{"formula": "H interstitial in amorphous Ga-Sn-Zn-O (Ga:Sn:Zn = 1:2:4)", "xc": "HSE06", "remark": "a learned potential made the glass; probably too shallow; leaves out levels buried in the valence band", "standard deviation over sites of the filled Kohn-Sham level of H (charge -1) [eV]": 0.33}